First-principles data

Q: What does HSE06 hybrid DFT give for a (Al2Ga)≡N• dangling bond near the Si3N4/polar Al0.25Ga0.75N interfaces (in Al0.25Ga0.75N, 1.0 Å from interface 2 (Si3N4 on N-face Al0.25Ga0.75N(000-1)), EF at the Al0.25Ga0.75N VBM, referenced to molecular H2) (remark: one site in one model; not checked against measurements)?
A: The formation energy in charge state 0, referenced to the H-passivated site is 2.56 eV and the formation energy in charge state -1, referenced to the H-passivated site is 4.01 eV.